Calculated properties

## (1 0 1)-oriented intermetallic TaV2Fe3 surface [P4/mmm], slab thickness = 10.7 Å
mBEEF results
electronic DOS in a window of about ±0.2 eV centered on the Fermi energy: 0.617 states/eV per atom

## CsCl-type LaTl [Pm-3m], (110) surface, 8.3 Å film
DFT-r2SCAN results
electronic DOS in a window of about ±0.2 eV centered on the Fermi energy: 1.428 states/eV per atom

## (1 1 0)-oriented intermetallic ZrAuZn2 surface [Fm-3m], slab thickness = 4.5 Å
DFT-PBEsol results
remark: doubtful
electronic DOS in a window of about ±0.2 eV centered on the Fermi energy: 0.741 states/eV per atom

## MgScNi, (001) film, about 8 Å thick (on the ordered crystal's own axes)
DFT-PBEsol results
electronic DOS in a window of about ±0.2 eV centered on the Fermi energy: 0.918 states/eV per atom

## AgInSn [R3m]
BEEF-vdW results
electronic DOS in a window of about ±0.2 eV centered on the Fermi energy: 0.449 states/eV per atom
mean magnitude of the group velocity on the Fermi surface: 9.606 10⁵ m/s

## (0 0 1)-oriented intermetallic PuPt surface [Cmcm], slab thickness = 8.5 Å
DFT-PBEsol results
electronic DOS in a window of about ±0.2 eV centered on the Fermi energy: 4.285 states/eV per atom
spin polarization near the Fermi level: 88.51 %
max. atomic spin moment ms: 5.019 μ_B

## (0 0 1)-oriented intermetallic Hf2Au8Zn surface [Immm], slab thickness = 19.0 Å
DFT-r2SCAN results
electronic DOS in a window of about ±0.2 eV centered on the Fermi energy: 0.363 states/eV per atom

## (1 0 0)-oriented intermetallic Mg5Au3 surface [I4/mcm], slab thickness = 10.6 Å
DFT-r2SCAN results
electronic DOS in a window of about ±0.2 eV centered on the Fermi energy: 0.372 states/eV per atom

## (0 0 1)-oriented intermetallic ZrInSn surface [Cmcm], slab thickness = 10.4 Å
DFT (LDA) results
remark: doubtful
electronic DOS in a window of about ±0.2 eV centered on the Fermi energy: 0.500 states/eV per atom

## Ba4CaZn [P4/mmm], (101) surface, 8.0 Å film
DFT-r2SCAN results
electronic DOS in a window of about ±0.2 eV centered on the Fermi energy: 1.841 states/eV per atom

## BaAu2BiSb [P4/nmm], (100) surface, 9.9 Å film
DFT (LDA) results
electronic DOS in a window of about ±0.2 eV centered on the Fermi energy: 0.464 states/eV per atom

## intermetallic ZrTiPd [P4/mmm]
DFT-HSE06 results
electronic DOS in a window of about ±0.2 eV centered on the Fermi energy: 0.563 states/eV per atom